{"compound": "NbTiN2", "space_group": "P4/mmm", "system": "+2% uniaxial strain along [100]", "method": "MACE-MPA-0 (machine-learned potential)", "V/N [Å3/atom]": 10.3}
{"compound": "TiSiC2", "space_group": "P6_3mc", "method": "AM05", "V/N [Å3/atom]": 11.6}